Calculated properties

| Crystal | Space group | System | Theory | Remark | Result | observed |
|---|---|---|---|---|---|---|
| Ti2ZrC | #12 | - | HSE | - | density of electronic states g(E) within roughly 0.2 eV on either side of the Fermi level 0.648 states/eV per atom; Hill shear modulus 50.15 GPa; isotropic Young's modulus in the Voigt–Reuss–Hill (VRH) scheme 132.8 GPa; Poisson's ratio (Voigt–Reuss–Hill average) 0.324; polycrystalline longitudinal elastic wave velocity v_l 6.016 km/s; speed of sound (shear waves, polycrystal) 3.068 km/s | - |
| CoBi2O6 | #162 | - | r²SCAN | - | crystal density 8.417 g/cc; a 5.454 Å | - |
| SrCaMgAs2 | #36 | - | GGA-PBEsol | doubtful | static ε_r 17 | - |
| In2TeSe | #99 | - | optB88-vdW | - | volume 30 Å³ per atom | - |
| WN2 | Fd-3m | +3.6% biaxial strain in the (001) plane | HSE | - | computed VBM–CBM gap 1.1 eV | - |
| Au2Ga2Te3Se | #5 | under biaxial strain of -1.2% in the (001) plane | SevenNet-l3i5 (machine-learned potential) | - | wavenumber of the lowest-lying optical phonon at the Brillouin zone centre (negative if imaginary) 11.57 1/cm | - |
| NbNi | #123 | - | GGA-PBEsol | - | electron-phonon resistivity at 300 K 14 micro-ohm cm | NbNi (amorphous): resistivity 195 μΩ cm (metallic glass) |
| Ga5PBi3Sb | #160 | - | r²SCAN | - | computed VBM–CBM gap 0.0 eV | - |
| Na2RuZnC6N6 | Fm-3m | - | LDA | doubtful: it includes the strain energy of another functional's geometry | E_form 0.0 eV atom⁻¹ | - |
| TiMo2TaSi4 | #25 | +1.5% strain applied along the [010] axis | r²SCAN | without LO-TO splitting | highest Γ-point phonon frequency 410 1/cm | - |
| Ta2W3IrAl2 | #99 | - | vdW-DF-cx | - | density of electronic states g(E) within roughly 0.2 eV on either side of the Fermi level 0.642 states/eV per atom | - |
| Mg2NiN2 | #69 | - | GGA-PBEsol | doubtful: it relaxed to a cell whose proportions differ from the given one's by over 8% | total magnetic moment per atom 0.0 μB/atom | - |
| CGe7 | #156 | - | HSE | doubtful: it includes the strain energy of another functional's geometry | E_form 0.4 eV atom⁻¹ | - |
| BiScO2S | #99 | - | LDA | - | volume 17 Å³ per atom | - |
| Y5InN6 | P2/m | +2.4% biaxial strain in the (010) plane | evGW0@r²SCAN | - | computed VBM–CBM gap 1.2 eV | - |
| Hf2Ag | #139 | - | GGA-PBEsol | - | phonon-induced electrical resistivity parallel to the basal plane at 300 K 19.95 micro-ohm cm; phonon-limited resistivity along the c axis at 300 K 16.46 micro-ohm cm; EPC constant λ 0.222; electronic mean free path ℓ at 300 K 11.42 nm | - |
| LaCu2In3 | #191 | - | GGA-PBEsol | - | bulk modulus B 81 GPa | - |
| WRh | Pmma | - | GGA-PBEsol | - | density of electronic states g(E) within roughly 0.2 eV on either side of the Fermi level 0.715 states/eV per atom; average band velocity magnitude at E_F 5.309 10⁵ m/s; Hill shear modulus 163.8 GPa; isotropic Young's modulus in the Voigt–Reuss–Hill (VRH) scheme 419.9 GPa; Poisson's ratio (Voigt–Reuss–Hill average) 0.282; polycrystalline longitudinal elastic wave velocity v_l 5.725 km/s | - |
| bcc Ta | - | - | LDA | - | density of electronic states g(E) within roughly 0.2 eV on either side of the Fermi level 1.384 states/eV per atom; average band velocity magnitude at E_F 5.886 10⁵ m/s; polarization-averaged intraband plasma energy 8.932 eV; bulk resistivity × MFP, directional mean 4.186 10⁻¹⁶ Ω m² | plasma energy 6.2 eV |
| Cs2HgPbCl6 | Fm-3m | - | GGA-PBEsol | - | single-crystal elastic constant C44 6.47 GPa; Poisson's ratio (Voigt–Reuss–Hill average) 0.362; polycrystalline longitudinal elastic wave velocity v_l 3.020 km/s; speed of sound (shear waves, polycrystal) 1.405 km/s; elastic Debye temperature θ_D 148.2 K | - |
| TiV2Ga3 | #65 | - | PET-OMAD-S (machine-learned potential) | - | volume 14 Å³ per atom | - |
| Sr2CuZnN | P4/mmm | - | rev-vdW-DF2 | - | E_form -0.3 eV atom⁻¹ | - |
| BaOs2O6 | #162 | - | SevenNet-l3i5 (machine-learned potential) | - | volume 16 Å³ per atom | - |
| AlAsO4 | Fd-3m | - | MACE-MPA-0 (machine-learned potential) | - | Poisson's ratio (Voigt–Reuss–Hill average) 0.351 | - |